Computed values

1. silicon-doped GaP (F-43m) with a dopant concentration of 7.7×10²⁰ atoms/cm³ (3.12% of the phosphorus replaced), periodic charge-neutral doping, pristine r2SCAN lattice constants, SOC not included: TASK on r²SCAN geometries (remark: the same calculation in HSE06 missed its lab check) calculated change in the band gap on doping (between the host-like band edges) -0.138 eV
2. Zn2SnO4 (P4122) with 6.25% of the Zn sites occupied by Mo (1.5×10²¹ cm⁻³), periodically repeated neutral dopants, site with 6 O neighbors, r2SCAN lattice constants of the pristine host, no SOC: HSE06 on r²SCAN geometries (remark: this method missed its lab check) calculated change in the band gap on doping (between the host-like band edges) -0.061 eV